Simulation summary

When Hf<sub>2</sub>N<sub>2</sub>Se in Immm is calculated with r²SCAN, the formation energy from the elements is -1.86 eV per atom.
We ran BEEF-vdW on Si substituting for C (site 1 of 3) in Ti4MoC5 in R-3m (1 in 20) and found that its near-Fermi-level density of states (DOS, window half-width ≈ 0.4 eV) is 0.304 states/eV per atom.
We ran GGA-PBEsol on Ga<sub>2</sub>AlAsTe<sub>3</sub> in Cm and found that its formation energy from the elements is -0.31 eV per atom.
We ran r²SCAN on β-mercury tetraborate and found that its calculated widest gap in the density of states around E<sub>F</sub> is 4.440 eV and its calculated highest occupied to lowest unoccupied eigenvalue gap is 2.390 eV.
We ran r²SCAN on the point defect Yb<sub>Mn</sub> (q = 0) in spinel Yb<sub>2</sub>MnS<sub>4</sub> (relative to the pure elements, supercell of 28 atoms) (remark: doubtful: it includes the strain energy of another functional's geometry) and found that its formation energy is -1.18 eV.
When NiCuZnAl in F-43m is calculated with GGA-PBEsol, the atomic volume is 12.1 Å³ per atom.
When the point defect W<sub>V</sub> (site 1 of 4) in V<sub>2</sub>O<sub>3</sub>F<sub>3</sub> in P1 (on 1 of 12 sublattice sites) is calculated with HSE (remark: doubtful: the cell isn't fully relaxed), the substitutional energy is 0.55 eV.
We ran HSE on MgCu<sub>9</sub>In<sub>2</sub> in C2/m and found that its near-Fermi-level density of states (DOS, window half-width ≈ 0.4 eV) is 0.299 states/eV per atom.
We ran GGA-PBEsol on BaGa<sub>5</sub> in P6/mmm (remark: without LO-TO splitting) and found that its ω<sub>max</sub>(Γ) is 172 cm-1.
When the point defect Va<sub>Pd</sub> (q = 0) (next to 4 Fe and 8 Pd) in Fe<sub>2</sub>Pd<sub>7</sub> in Fmmm (27-atom simulation cell, Fe-rich chemical potentials) is calculated with GGA-PBEsol, the formation energy is 1.53 eV.
When the point defect Va<sub>S</sub> (q = 0) (site 3 of 6) in Nb<sub>2</sub>Pt<sub>3</sub>S<sub>6</sub>Se<sub>4</sub> in P3m1 (periodic cell with 45 atoms) is calculated with rVV10, the near-Fermi-level density of states (DOS, window half-width ≈ 0.4 eV) is 0.427 states/eV per atom.
When the (100) surface of Fe2Co5Si in Pbam (7.2 Å film) is calculated with GGA-PBEsol, the calculated band-gap energy is 0.00 eV.
We ran HSE12s+SOC on a (101)-oriented film of Ta<sub>4</sub>GeSi (thickness ~8 Å, Ti replacing the outermost Ge atoms) and found that its calculated band-gap energy is 0.00 eV.
When a neutral Au vacancy (site 4 of 4) in AuAgIn in P3m1 (48-atom cell) is calculated with r²SCAN, the mean outward relaxation of the nearest neighbours around the defect is -0.070 angstrom and the maximum change in position of a host atom is 0.225 angstrom.
We ran rev-vdW-DF2 on the point defect Va<sub>Pd</sub> (q = 0) (site 2 of 4) in Sr<sub>2</sub>Pd<sub>3</sub>AsP<sub>2</sub> in Immm (relative to the pure elements, supercell of 32 atoms) (remark: doubtful: it includes the strain energy of another functional's geometry) and found that its formation energy is 0.98 eV.
We ran r²SCAN on a (0 0 1)-oriented surface of Ti<sub>2</sub>Nb in I4/mmm (4.4 Å thick film) and found that its surface energy σ is 1.70 J/m2.
We ran r²SCAN-L on a neutral Ag vacancy in Fr2AgF6 in Fm-3m (36-atom cell) (remark: doubtful: the average over energy may be far from the value at the Fermi level itself, and can even change the other way) and found that its near-Fermi-level density of states (DOS, window half-width ≈ 0.4 eV) is 1.599 states/eV per atom.
We ran GGA-PBEsol on Mg4Sc3Ag in P4/mmm and found that its atomic volume is 21.3 Å³ per atom.
We ran GGA-PBEsol on the point defect O<sub>Cl</sub> (site 1 of 3) in CsCaMnCl<sub>6</sub> in C2 (on 1 of 18 sublattice sites) and found that its substitutional energy is -0.04 eV.
We ran PET-OMat-S (machine-learned potential) on a (10-10)-oriented surface of CoAl<sub>6</sub>Ge<sub>2</sub> in P-62m (11.5 Å thick film) and found that its surface energy σ is 0.66 J/m2.
We ran MS-B86bl on the point defect Va<sub>N</sub> (q = 0) (site 1 of 6) in Mg<sub>3</sub>Y<sub>2</sub>Si<sub>3</sub>N<sub>8</sub> in Pm (periodic cell with 32 atoms) and found that its total spin moment per cell is 1 μ_B and its maximum atom-resolved spin moment is 0.092 μ_B.
When the point defect I<sub>At</sub> (2-fold site) in a sheet of LaAt<sub>3</sub> (on 1 of 24 sublattice sites) is calculated with SOGGA, the electron affinity (EA) is 3.64 eV.
When a (0 0 1)-oriented surface of BaAu<sub>2</sub>SiSe<sub>4</sub> in I222 (12.4 Å thick film) is calculated with PBEsol+D3(BJ) (remark: doubtful: it includes the strain energy of another functional's geometry), the surface energy σ is 0.56 J/m2.
When the point defect Cd<sub>Te</sub> (q = 0) (next to 1 Cd and 3 Mg) in Mg<sub>2</sub>Cd<sub>3</sub>Se<sub>3</sub>Te<sub>2</sub> in Cm (periodic cell with 30 atoms) is calculated with vdW-DF-C09 (remark: doubtful), the calculated widest gap in the density of states around E<sub>F</sub> is 0.343 eV.
When a 2D slab of InRhBr<sub>6</sub> in C2 (1L) is calculated with TASK, the hole eff. mass (directional harmonic avg.) is 4.065 m₀.
When the point defect Pb<sub>Ta</sub> (site 3 of 3) in Ta<sub>5</sub>W<sub>3</sub> in P4/mmm (on 1 of 20 sublattice sites) is calculated with HSE, the substitutional energy is 2.00 eV.
When a (0 0 1)-oriented surface of MgSc<sub>6</sub>Ir<sub>5</sub> in Immm (20.6 Å thick film) is calculated with HSE, the calculated band-gap energy is 0.00 eV.
We ran HSE on the (100) surface of Fe3Ni2 in Pmna (6.0 Å film) (remark: doubtful: it includes the strain energy of another functional's geometry) and found that its surface energy σ is 2.02 J/m2.
We ran HSE on ScGa2N3 in Cmc21 and found that its atomic volume is 12.3 Å³ per atom.
We ran r²SCAN on Y<sub>2</sub>Ag<sub>2</sub>S<sub>2</sub>TeSe in P1 and found that its m<sub>e</sub>* is 0.44 m₀.
When a 2D slab of H<sub>2</sub>CoO<sub>2</sub> in P-3m1 (N = 4 layers) is calculated with r²SCAN+rVV10, the near-Fermi-level density of states (DOS, window half-width ≈ 0.2 eV) is 1.009 states/eV per atom, the electron spin polarization in an energy window around E<sub>F</sub> is -100 % and the maximum atom-resolved spin moment is 2.707 μ_B.
We ran HSE on a (0 1 0)-oriented surface of BiInSe<sub>3</sub> in Pnma (8.2 Å thick film) and found that its valence band maximum below the vacuum level is 6.32 eV.